formula; system; method; remark; result
(110)-oriented SrTiO3/CaTiO3 perovskite superlattice; alternating 2 and 2 cation layers, zero stress, space group P-1, pseudocubic axes with a ≤ b; r²SCAN+rVV10; not checked against measurements; "lattice parameter along the a axis 3.847 angstrom; b 3.857 angstrom; c-axis lattice constant 3.864 angstrom; volume per f.u. 57.33 Å3; average bond angle at the anions bridging octahedra 161.6 degrees; max. cell-angle deviation from 90° 0.1 degrees"
w-Zn0.67Mg0.33O with 4.17% Ge and 4.17% compensating vacancies on the cation sublattice; stress-free, Zn28Mg16Ge2O48 SQS supercell, one configuration; r²SCAN; not checked against measurements; "cell parameter a 3.255 angstrom; c-axis lattice parameter 5.147 angstrom"
layered hexagonal (held flat) Al0.75Sc0.25N with As on 4.17% of the anion sites; stress-free, one quasi-random Al36Sc12N46As2 cell; r²SCAN+rVV10; not checked against measurements; "cell parameter a 3.422 angstrom; c-axis lattice parameter 4.357 angstrom"
polar orthorhombic (Pca21) Hf0.5Zr0.5O2 with Y on 6.25% of the cation sites and Cl on 3.12% of the anion sites; stress-free, one quasi-random Hf15Zr15Y2O62Cl2 cell; GGA-PBEsol; not checked against measurements; "cell parameter a 5.288 angstrom; lattice parameter b 5.086 angstrom; c-axis lattice parameter 5.095 angstrom"
layered hexagonal (held flat) AlN with P on 8.33% of the anion sites; stress-free, Al48P4N44 cell; DFT-LDA; not checked against measurements; "cell parameter a 3.322 angstrom; c-axis lattice parameter 4.304 angstrom"
AlN:Ca,Zr (8.33 and 8.33 cat%, respectively), layered hexagonal structure with the layers fixed flat; lattice-matched in plane to wurtzite (0001), biaxially strained by 0%, one SQS supercell (Al40Ca4Zr4N48); r²SCAN; not checked against measurements; "cell parameter a 3.211 angstrom; c-axis lattice parameter 4.580 angstrom"
(Y, W) co-doped anatase TiO2 (2 Y_Ti + 1 W_Ti in 16 f.u.); minimum-energy configuration among those examined, symmetry P1, at zero applied stress, ideal anatase axes ordered a ≤ b; GGA-PBEsol; not checked against measurements; "lattice parameter along the a axis 3.772 angstrom; b 3.841 angstrom; c-axis lattice constant 10.030 angstrom; volume per f.u. 36.32 Å3; max. cell-angle deviation from 90° 0.2 degrees"
cation-codoped polar orthorhombic ZrO2 containing Ba (3.12% of cation sites) and W (3.12% of cation sites); stress-free, Zr30BaWO64 SQS supercell, one configuration; GGA-PBEsol; not checked against measurements; "cell parameter a 5.279 angstrom; lattice parameter b 5.076 angstrom; c-axis lattice parameter 5.098 angstrom"